Simulation summary

CaMn2GeN4 (space group P1) | r2SCAN | volume: 11 Å³ per atom
K2NiP (space group P-6m2), (11-20) surface, no spin | r2SCAN | work function: 2.0 eV